Relaxed structures from a DFT study of an ordered monolayer of the alcohol C10H5F17O (R-OH → RO* + ½ H2, R = 1H,1H,2H,2H-perfluorodecyl) on bare Ni(111)

They can include metastable forms, forms that only their symmetry keeps from distorting, and reference structures, such as a clean host or a free molecule. Many lattices were held, and may come from another functional. Learned potentials proposed many of the starting structures, and made any amorphous part.

A slab (10 C, 17 F, 4 H, 24 Ni and 1 O atoms, net moment 15.6 μB), relaxed in rev-vdW-DF2 with the first 12 atoms held:
56
Lattice="-1.2251 6.366 0 -4.9006 0 0 0 0 42" pbc="T T F"
Ni -4.901 1.415 1
Ni -2.45 1.415 1
Ni -3.675 3.537 1
Ni -1.225 3.537 1
Ni -4.901 5.659 1
Ni -2.45 5.659 1
Ni -3.675 0.707 3.001
Ni -1.225 0.707 3.001
Ni -4.901 2.829 3.001
Ni -2.45 2.829 3.001
Ni -3.675 4.951 3.001
Ni -1.225 4.951 3.001
Ni -1.225 2.114 5.01
Ni -4.898 4.234 4.997
Ni -2.453 4.255 5.041
Ni -3.671 6.363 5.011
Ni -1.229 6.365 5.019
Ni -3.676 2.099 5.067
Ni -3.677 3.528 7.02
Ni -1.217 3.547 6.996
Ni -4.899 5.615 6.975
Ni -4.868 1.434 7.089
Ni -2.48 1.418 7.059
Ni -2.452 5.594 7.096
O -1.234 0.715 8.386
H -3.947 5.603 9.736
C -1.373 0.95 9.803
H -1.895 1.912 9.927
H -0.363 1.056 10.232
F -1.578 4.621 10.47
C -3.39 6.191 10.488
H -2.897 0.254 11.189
F -3.791 3.298 11.241
C -2.484 5.277 11.287
C -3.25 4.201 12.125
F -1.742 6.046 12.165
F -1.425 2.737 12.548
F -4.265 4.846 12.775
F -3.755 1.445 13.22
C -2.419 3.418 13.203
C -3.24 2.388 14.064
F -1.869 4.319 14.061
F -1.402 0.963 14.571
F -4.258 3.058 14.674
C -2.411 1.652 15.182
F -4.996 6.056 15.235
F -1.886 2.59 16.019
C -3.235 0.638 16.056
F -2.624 5.562 16.569
F -4.238 1.322 16.681
C -3.631 6.268 17.164
F -4.963 4.264 17.282
F -1.875 0.824 18.016
C -4.433 5.247 18.04
F -5.418 5.862 18.727
F -3.572 4.691 18.924

A slab (10 C, 17 F, 4 H, 24 Ni and 1 O atoms, net moment 15.6 μB), relaxed in rev-vdW-DF2 with the first 12 atoms held:
56
Lattice="-1.2251 6.366 0 -4.9006 0 0 0 0 42" pbc="T T F"
Ni -4.901 1.415 1
Ni -2.45 1.415 1
Ni -3.675 3.537 1
Ni -1.225 3.537 1
Ni -4.901 5.659 1
Ni -2.45 5.659 1
Ni -3.675 0.707 3.001
Ni -1.225 0.707 3.001
Ni -4.901 2.829 3.001
Ni -2.45 2.829 3.001
Ni -3.675 4.951 3.001
Ni -1.225 4.951 3.001
Ni -2.453 0.013 5.043
Ni -3.671 2.12 5.017
Ni -1.23 2.117 5.017
Ni -2.452 4.236 5.008
Ni -6.123 6.355 4.998
Ni -4.9 4.222 5.065
Ni -4.9 1.369 6.978
Ni -4.906 5.648 7.019
Ni -2.442 5.668 6.994
Ni -2.455 1.348 7.107
Ni -3.706 3.55 7.068
Ni -1.194 3.543 7.064
O -2.454 2.861 8.389
C -2.416 3.215 9.787
H -1.927 4.2 9.863
H -0.872 1.7 9.994
H -3.453 3.323 10.142
F -3.063 0.284 10.301
C -1.638 2.193 10.618
C -2.525 1.135 11.249
H -1.121 2.717 11.436
F -1.997 5.967 11.659
F -3.592 1.743 11.889
C -1.77 0.279 12.315
F -4.364 4.695 12.27
C -3.834 5.61 13.143
F -1.205 1.157 13.197
F -2.046 4.106 13.608
F -4.843 6.279 13.765
C -3.017 4.833 14.244
F -4.436 2.926 14.314
C -3.865 3.852 15.134
F -2.435 5.743 15.071
F -2.05 2.386 15.644
F -4.842 4.574 15.758
C -3.05 3.095 16.247
F -4.451 1.158 16.28
C -3.895 2.091 17.104
F -2.509 4.016 17.094
F -2.137 0.54 17.659
F -4.884 2.78 17.745
C -3.109 1.303 18.205
F -3.987 0.49 18.837
F -2.562 2.139 19.111

A slab (10 C, 17 F, 4 H, 24 Ni and 1 O atoms, net moment 15.6 μB), relaxed in rev-vdW-DF2 with the first 12 atoms held:
56
Lattice="-1.2251 6.366 0 -4.9006 0 0 0 0 42" pbc="T T F"
Ni -4.901 1.415 1
Ni -2.45 1.415 1
Ni -3.675 3.537 1
Ni -1.225 3.537 1
Ni -4.901 5.659 1
Ni -2.45 5.659 1
Ni -3.675 0.707 3.001
Ni -1.225 0.707 3.001
Ni -4.901 2.829 3.001
Ni -2.45 2.829 3.001
Ni -3.675 4.951 3.001
Ni -1.225 4.951 3.001
Ni -2.446 0.003 5.013
Ni -0.002 0.001 5.011
Ni -1.227 2.117 5.012
Ni -4.898 4.235 4.997
Ni -2.453 4.257 5.037
Ni -3.671 2.102 5.071
Ni -3.679 3.538 7.016
Ni -1.219 3.553 6.996
Ni -4.898 5.622 6.969
Ni -4.874 1.437 7.066
Ni -2.487 1.434 7.091
Ni -2.449 5.606 7.074
O -1.207 0.699 8.377
H -3.362 5.216 9.692
C -1.003 0.699 9.804
H -4.822 0.571 9.974
H -1.3 1.687 10.191
C -3.03 5.931 10.467
F -1.137 4.527 10.787
H -3.921 6.313 10.988
F -3.444 3.197 11.439
C -2.16 5.185 11.456
C -2.929 4.13 12.31
F -1.561 6.085 12.316
F -1.102 2.685 12.783
F -3.96 4.787 12.922
C -2.099 3.382 13.412
F -3.429 1.411 13.471
F -1.554 4.318 14.238
C -2.914 2.37 14.297
F -1.066 0.961 14.827
F -3.93 3.052 14.898
C -2.076 1.658 15.425
F -4.654 6.058 15.522
F -1.552 2.619 16.239
C -2.891 0.657 16.323
F -2.278 5.587 16.846
F -3.892 1.349 16.941
C -3.276 6.31 17.436
F -4.606 4.309 17.622
F -1.506 0.884 18.26
C -4.067 5.311 18.348
F -5.045 5.941 19.032
F -3.194 4.777 19.234

A slab (10 C, 17 F, 4 H, 28 Ni and 1 O atoms, net moment 18 μB), relaxed in rev-vdW-DF2 with the first 14 atoms held:
60
Lattice="4.9006 4.244 0 -6.1257 2.122 0 0 0 42" pbc="T T F"
Ni -2.45 1.415 1
Ni 0 1.415 1
Ni -3.675 3.537 1
Ni -1.225 3.537 1
Ni 1.225 3.537 1
Ni 3.675 3.537 1
Ni 0 5.659 1
Ni -1.225 0.707 3.001
Ni -4.901 2.829 3.001
Ni -2.45 2.829 3.001
Ni 0 2.829 3.001
Ni 2.45 2.829 3.001
Ni -1.225 4.951 3.001
Ni 1.225 4.951 3.001
Ni -0.002 0.003 5.016
Ni -3.656 2.117 5.042
Ni -1.227 2.121 5.023
Ni 1.209 2.109 5.039
Ni -0.003 4.245 5.002
Ni 2.448 4.248 5.018
Ni -2.457 4.263 5.036
Ni -3.676 3.54 7.016
Ni 1.197 3.528 6.997
Ni -1.226 3.564 7.002
Ni 0.018 5.646 7.001
Ni -2.498 1.44 7.102
Ni 0.036 1.44 7.086
Ni 3.676 3.498 7.062
O -1.221 0.692 8.382
H 2.615 3.033 9.51
C -1.104 0.576 9.817
H -0.054 0.324 10.036
H -1.334 1.559 10.258
C 2.848 3.73 10.339
H 1.9 4.151 10.707
F -1.482 4.418 10.957
F -3.823 3.048 11.058
C -2.617 5.053 11.44
C -3.542 3.954 12.058
F 1.411 2.432 12.427
F 3.926 3.776 12.45
F -1.793 2.571 12.893
F 0.781 5.371 12.935
C -2.955 3.176 13.29
C -3.902 2.075 13.898
F -5.09 2.656 14.229
F -2.675 4.084 14.267
F -2.146 0.765 14.848
F 0.334 3.584 14.846
C -3.327 1.362 15.18
C 0.62 4.519 15.8
F -3.097 2.309 16.136
F -0.541 5.127 16.184
F 2.356 3.119 16.681
F -0.053 1.734 16.789
C 1.213 3.77 17.044
C 0.26 2.701 17.681
F 1.51 4.678 18.018
F -0.878 3.267 18.135
F 0.906 2.13 18.723

A slab (10 C, 17 F, 4 H, 28 Ni and 1 O atoms, net moment 18 μB), relaxed in rev-vdW-DF2 with the first 14 atoms held:
60
Lattice="4.9006 4.244 0 -6.1257 2.122 0 0 0 42" pbc="T T F"
Ni -2.45 1.415 1
Ni 0 1.415 1
Ni -3.675 3.537 1
Ni -1.225 3.537 1
Ni 1.225 3.537 1
Ni 3.675 3.537 1
Ni 0 5.659 1
Ni -1.225 0.707 3.001
Ni -4.901 2.829 3.001
Ni -2.45 2.829 3.001
Ni 0 2.829 3.001
Ni 2.45 2.829 3.001
Ni -1.225 4.951 3.001
Ni 1.225 4.951 3.001
Ni -3.657 2.119 5.042
Ni -1.23 2.123 5.016
Ni 1.209 2.111 5.036
Ni -0.002 4.245 5.002
Ni 2.449 4.25 5.024
Ni 4.896 4.244 5.014
Ni -2.458 4.266 5.04
Ni -3.681 3.546 7.019
Ni 1.197 3.528 6.999
Ni -1.227 3.565 6.999
Ni 0.017 5.648 6.994
Ni 0.024 1.434 7.055
Ni -2.494 1.45 7.099
Ni 3.673 3.495 7.087
O -1.206 0.7 8.4
C -0.848 0.723 9.801
H 0.106 1.268 9.895
H -2.274 2.324 10.139
H 4.213 3.929 10.129
F 0.914 4.639 10.071
C -1.89 1.43 10.661
C 1.832 4.812 11.09
F 2.25 3.548 11.464
H -1.382 1.771 11.577
F -4.241 2.449 11.93
F -1.073 4.512 11.929
C 1.091 5.446 12.314
C -0.127 4.66 12.909
F -2.881 1.35 13.312
F 0.3 3.42 13.288
F -0.105 0.187 13.705
F -2.925 4.297 13.9
C -0.809 5.367 14.144
C -1.957 4.538 14.831
F 0.142 5.622 15.088
F -1.441 3.347 15.255
F 3.08 4.367 15.703
F 1.303 2.26 15.75
C 3.511 3.126 16.074
C 2.292 2.354 16.687
F -3.439 3.22 17.047
F -1.667 5.384 17.048
F 1.211 4.266 17.673
C 1.653 3.02 17.952
F 0.6 2.262 18.338
F 2.537 3.083 18.97

A slab (10 C, 17 F, 4 H, 28 Ni and 1 O atoms, net moment 18 μB), relaxed in rev-vdW-DF2 with the first 14 atoms held:
60
Lattice="4.9006 4.244 0 -6.1257 2.122 0 0 0 42" pbc="T T F"
Ni -2.45 1.415 1
Ni 0 1.415 1
Ni -3.675 3.537 1
Ni -1.225 3.537 1
Ni 1.225 3.537 1
Ni 3.675 3.537 1
Ni 0 5.659 1
Ni -1.225 0.707 3.001
Ni -4.901 2.829 3.001
Ni -2.45 2.829 3.001
Ni 0 2.829 3.001
Ni 2.45 2.829 3.001
Ni -1.225 4.951 3.001
Ni 1.225 4.951 3.001
Ni -3.693 2.106 5.046
Ni -1.231 2.139 5.036
Ni 1.224 2.123 5.003
Ni -2.452 4.245 5.014
Ni -0.002 4.247 5.02
Ni 2.469 4.238 5.037
Ni -1.223 6.363 5.022
Ni -2.447 1.411 7.015
Ni 0.004 1.44 6.999
Ni -3.7 3.527 7
Ni 1.248 3.522 7.002
Ni -1.226 3.495 7.062
Ni 3.642 3.556 7.078
Ni 0.044 5.682 7.109
O -1.243 4.932 8.393
H -1.789 2.779 9.469
C -1.429 4.88 9.83
H 3.738 3.251 10.056
C -1.436 3.419 10.302
H -0.615 5.454 10.299
H -0.428 3.079 10.586
F 2.126 5.17 11.03
F -3.686 3.505 11.062
C -2.387 3.227 11.461
C -2.375 1.774 12.041
F -1.081 1.467 12.364
F -2.082 4.109 12.479
F -4.585 1.768 12.918
F 1.263 3.437 12.928
C -3.291 1.523 13.291
C 1.68 4.313 13.893
F 2.976 4.038 14.215
F -2.934 2.406 14.267
F 0.471 1.756 14.827
F -0.499 4.381 14.869
C 0.798 4.101 15.182
C 0.863 2.649 15.785
F 2.153 2.38 16.14
F 1.225 4.973 16.142
F -1.349 2.643 16.704
F 4.564 4.294 16.782
C -0.046 2.429 17.045
C 0.035 0.996 17.674
F 0.31 3.316 18.02
F -4.843 2.843 18.111
F -0.813 0.949 18.726

A slab (10 C, 17 F, 4 H, 32 Ni and 1 O atoms, net moment 20.7 μB), relaxed in rev-vdW-DF2 with the first 16 atoms held:
64
Lattice="-2.4503 8.488 0 -4.9006 0 0 0 0 42" pbc="T T F"
Ni -4.901 1.415 1
Ni -2.45 1.415 1
Ni -3.675 3.537 1
Ni -1.225 3.537 1
Ni -4.901 5.659 1
Ni -2.45 5.659 1
Ni -6.126 7.781 1
Ni -3.675 7.781 1
Ni -3.675 0.707 3.001
Ni -1.225 0.707 3.001
Ni -4.901 2.829 3.001
Ni -2.45 2.829 3.001
Ni -6.126 4.951 3.001
Ni -3.675 4.951 3.001
Ni -4.901 7.073 3.001
Ni -2.45 7.073 3.001
Ni -2.449 0.022 5.044
Ni 0 -0.001 5.007
Ni -3.673 2.129 5.013
Ni -1.228 2.131 5.017
Ni -2.45 4.242 5.017
Ni -6.122 6.367 5.003
Ni -3.678 6.367 5.005
Ni -4.904 4.228 5.075
Ni -4.901 1.379 6.975
Ni -4.898 5.685 7.009
Ni -2.451 5.702 6.991
Ni -6.127 7.775 7.018
Ni -3.675 7.775 7.022
Ni -2.447 1.371 7.072
Ni -3.709 3.564 7.071
Ni -1.192 3.571 7.094
O -2.475 2.829 8.392
C -2.655 2.643 9.81
H -4.183 4.176 9.767
F -1.936 5.591 9.768
H -3.251 1.725 9.948
H -1.664 2.48 10.268
C -3.399 3.811 10.455
C -2.514 4.972 10.86
F -4.303 6.525 10.881
F -6.918 7.98 11.138
H -3.894 3.45 11.37
F -1.471 4.516 11.647
C -3.296 6.048 11.679
C -2.487 7.277 12.213
F -1.812 0.372 12.345
F -3.843 5.396 12.754
F -4.169 1.534 12.856
F -6.334 6.82 12.948
C -3.311 8.261 13.125
F -1.497 2.733 13.626
C -4.909 0.896 13.817
F -3.917 7.553 14.118
C -0.845 1.992 14.569
F -4.076 0.301 14.713
F -3.87 3.461 14.719
F -6.148 4.99 15.068
F -1.757 1.386 15.381
C -4.901 2.962 15.461
C -5.678 4.189 16.046
F -4.4 2.266 16.52
F -1.807 3.779 16.819
F -4.819 4.901 16.81

A slab (10 C, 17 F, 4 H, 32 Ni and 1 O atoms, net moment 20.5 μB), relaxed in rev-vdW-DF2 with the first 16 atoms held:
64
Lattice="-1.2251 6.366 0 -6.1257 -2.122 0 0 0 42" pbc="T T F"
Ni -6.126 -0.707 1
Ni -3.675 -0.707 1
Ni -4.901 1.415 1
Ni -2.45 1.415 1
Ni -6.126 3.537 1
Ni -3.675 3.537 1
Ni -1.225 3.537 1
Ni -2.45 5.659 1
Ni -4.901 -1.415 3.001
Ni -6.126 0.707 3.001
Ni -3.675 0.707 3.001
Ni -1.225 0.707 3.001
Ni -4.901 2.829 3.001
Ni -2.45 2.829 3.001
Ni -3.675 4.951 3.001
Ni -1.225 4.951 3.001
Ni -6.124 -2.12 5.013
Ni -4.899 -0.002 5.019
Ni -2.468 -0.008 5.047
Ni -6.124 2.139 5.039
Ni -3.67 2.12 5.007
Ni -1.21 2.112 5.041
Ni -4.901 4.247 5.027
Ni -2.444 4.242 5.003
Ni -4.888 1.441 7
Ni -2.447 1.421 7.031
Ni -3.64 3.518 7
Ni -1.225 3.531 7.02
Ni -2.466 5.637 6.994
Ni -6.157 -0.684 7.064
Ni -3.631 -0.677 7.107
Ni -6.132 3.488 7.071
O -4.928 -1.44 8.386
C -5.235 -1.52 9.794
H -5.766 2.802 9.754
H -0.201 0.47 9.883
F -3.456 4.078 9.911
H -4.955 -0.564 10.263
C -5.774 3.656 10.455
C -4.364 3.914 10.945
F -4.071 1.569 11.168
F -1.588 2.277 11.253
H -6.366 3.356 11.334
F -4.317 5.071 11.698
C -3.855 2.747 11.839
C -2.352 2.775 12.274
F -1.963 4.063 12.51
F -0.329 0.472 12.925
F -4.625 2.746 12.974
F -5.916 0.437 13.457
F -2.846 0.802 13.532
C -2.09 1.935 13.579
C -0.597 1.51 13.778
F -4.141 -1.417 14.542
F -2.472 2.687 14.655
F -6.634 3.157 14.918
C -0.27 1.054 15.247
C -6.332 4.416 15.346
F -1.321 0.334 15.739
F -6.228 0.048 16.016
F -4.767 3.34 16.764
C -5.726 4.293 16.781
F -3.942 -0.908 17.171
F -6.681 3.938 17.67

A slab (10 C, 17 F, 4 H, 32 Ni and 1 O atoms, net moment 20.5 μB), relaxed in rev-vdW-DF2 with the first 16 atoms held:
64
Lattice="-7.3508 4.244 0 -2.4503 -4.244 0 0 0 42" pbc="T T F"
Ni -2.45 -2.829 1
Ni -6.126 -0.707 1
Ni -3.675 -0.707 1
Ni -1.225 -0.707 1
Ni -7.351 1.415 1
Ni -4.901 1.415 1
Ni -2.45 1.415 1
Ni -6.126 3.537 1
Ni -4.901 -1.415 3.001
Ni -2.45 -1.415 3.001
Ni -8.576 0.707 3.001
Ni -6.126 0.707 3.001
Ni -3.675 0.707 3.001
Ni -1.225 0.707 3.001
Ni -7.351 2.829 3.001
Ni -4.901 2.829 3.001
Ni -3.673 -2.124 5.002
Ni -7.343 0.001 5.024
Ni -4.903 0.001 5.01
Ni -2.448 0.001 5.002
Ni -0.001 0.001 5.006
Ni -6.125 2.117 5.018
Ni -6.139 -2.111 5.068
Ni -8.555 2.11 5.058
Ni -2.463 -2.83 7.026
Ni -3.639 -0.729 6.981
Ni -1.232 -0.696 7.025
Ni -2.429 1.402 7.009
Ni -6.159 3.556 6.979
Ni -6.112 -0.752 7.087
Ni -7.398 1.443 7.115
Ni -4.867 1.427 7.056
O -6.088 0.695 8.396
H -3.772 0.448 9.297
C -5.837 0.71 9.821
H -4.526 -1.024 9.968
C -4.471 0.071 10.073
H -5.86 1.761 10.154
H -6.648 0.155 10.322
F -1.638 0.469 10.628
F -2.464 -1.496 11.244
C -3.871 0.41 11.415
C -2.42 -0.165 11.563
F -3.789 1.789 11.571
F -9.296 0.112 12.182
F -4.652 -0.062 12.444
F -7.633 2.358 12.726
C -1.752 -0.015 12.973
C -7.628 3.68 13.074
F -4.195 -2.933 13.297
F -7.184 -0.344 13.725
F -2.516 -0.689 13.877
F -5.542 1.919 14.313
C -6.988 3.815 14.51
C -7.975 -0.996 14.626
F -2.062 -3.351 14.844
F -5.041 -0.918 15.285
F -7.774 3.151 15.402
C -7.326 -0.843 16.046
F -3.466 1.447 16.018
C -5.891 -1.457 16.184
F -7.228 0.482 16.351
F -5.661 2.789 16.978
F -5.434 -1.185 17.428
